Computed values

SrO (Pm-3m)
functional: r2SCAN+D3(BJ)
computed Eg (direct): 3.407 eV
observed: SrO (phase not stated): smallest direct gap = 5.79 eV (2 K, at X)